DFT results

Q: What does r2SCAN+U give for Cu2CoFe3(PO4)6 in R3?
A: The V/N is 12 Å3/atom.

Q: What does r2SCAN meta-GGA give for YFe4In in F-43m?
A: The V/N is 16 Å3/atom.

Q: What does r2SCAN+U give for MnOF2 in P21/c?
A: The V/N is 13 Å3/atom.

Task: estimate the r2SCAN meta-GGA result for RhPdZn2 in P4/mmm.
Answer: V/N 14 Å3/atom

Task: estimate the r2SCAN+rVV10 result for RbZnBrCl2 in P21/m.
Answer: V/N 31 Å3/atom

Q: What does r2SCAN meta-GGA give for SrAu2Zn3 in C2/m?
A: The V/N is 21 Å3/atom.

Q: What does r2SCAN+rVV10 give for NaAg2ICl6 in P1?
A: The V/N is 26 Å3/atom.

Q: What does r2SCAN+rVV10 give for La4SbTeSe2 in Imma?
A: The V/N is 31 Å3/atom.

Task: estimate the r2SCAN meta-GGA result for Y6PdZn in I4/mmm.
Answer: V/N 28 Å3/atom

Q: What does r2SCAN meta-GGA give for TaNbB3 in Cmcm?
A: The V/N is 10 Å3/atom.

Task: estimate the r2SCAN meta-GGA result for Sr3Ir2Sn2 in Pbcm.
Answer: V/N 27 Å3/atom

Task: estimate the r2SCAN meta-GGA result for SrNi2Rh in R-3m.
Answer: V/N 19 Å3/atom

Q: What does r2SCAN meta-GGA give for KHg2F8 in P-1?
A: The V/N is 15 Å3/atom.

Task: estimate the r2SCAN meta-GGA result for SrAg3Au8 in R3m.
Answer: V/N 20 Å3/atom

Q: What does r2SCAN meta-GGA give for Ca8Pt2Au in Cm?
A: The V/N is 31 Å3/atom.

Task: estimate the r2SCAN meta-GGA result for Zr2Pd3Cu in P4mm.
Answer: V/N 17 Å3/atom